Calculated properties

## Ga6As3PN2 in P1
PBEsol results
density: 5.493 g/cm³
mean distance to the nearest neighbour: 2.121 Å
lattice constant a: 6.017 Å
lattice constant b: 6.359 Å
lattice constant c: 6.393 Å
mean distance from P to its 4 nearest neighbours: 2.366 Å

## PbGeO$_{4}$ in Cmmm, Vac$_{O}^{×}$ (4-fold site), 24-atom cell, μ$_{i}$ = μ$_{i}$(pure element)
SevenNet-l3i5+D3(BJ) (machine-learned potential) results
formation energy: 1.19 eV

## Cr$_{3}$Te$_{2}$Se in P$\bar{6}$m2, (11$\bar{2}$0) surface plane, 7.6 Å slab
PBEsol results
density of states within about 0.2 eV of the Fermi level: 0.491 states/eV per atom
spin polarisation near the Fermi level: 52.64 %
largest spin moment on one atom: 3.732 μB

## PtNiSi in F$\bar{4}$3m, (1 1 0) surface plane, 9.8 Å slab
PBE results
surface energy: 1.43 J/m2

## ZrNb$_{3}$Si$_{2}$C$_{6}$ in P3m1, N$_{C}$ (site 5 of 6), 16.7% N-doped
r2SCAN results
density of states within about 0.4 eV of the Fermi level: 0.388 states/eV per atom

## ordered W$_{0.5}$Mo$_{0.5}$Te$_{2}$ in P$\bar{6}$m2, Se$_{Te}$ (next to 3 Mo), 1-in-16 replacement
rev-vdW-DF2 results
lattice constant a: 3.520 Å
lattice constant c: 14.05 Å
mean distance from the doped site to its 3 nearest neighbours: 2.560 Å
change in volume per atom: -1.152 %

## FeGa$_{3}$ in P4$_{2}$/mnm, (0 0 1) surface plane, 9.9 Å slab
PBE results
remark: doubtful
mean distance to the nearest neighbour: 2.412 Å
distance between the film's outermost nuclei: 9.660 Å
shortest distance between two atoms: 2.332 Å

## InAlNSb in P3m1, (11$\bar{2}$0) surface plane, 3.9 Å slab
PBEsol results
computed smallest direct gap: 1.507 eV

## Nb$_{2}$W$_{3}$Mo$_{2}$ in C2/m, (1 0 0) surface plane, 9.9 Å slab
PBEsol results
work function: 3.92 eV

## MnFeNi$_{2}$ in Pmmm, Ti$_{Mn}$, 1-in-8 replacement
PBEsol results
density of states within about 0.4 eV of the Fermi level: 0.967 states/eV per atom
spin polarisation near the Fermi level: -3.04 %
net spin moment of the cell: 3.453 μB
largest spin moment on one atom: 2.732 μB

## Zr$_{2}$CO in P4/mmm
r2SCAN results
remark: doubtful: it includes the strain energy of another functional's geometry
formation energy: -1.92 eV/atom

## Cd$_{2}$AsCl in R3m
PBEsol results
lattice constant a: 4.416 Å
lattice constant c: 20.46 Å
density: 4.834 g/cm³
mean distance to the nearest neighbour: 2.601 Å
shortest distance between two atoms: 2.536 Å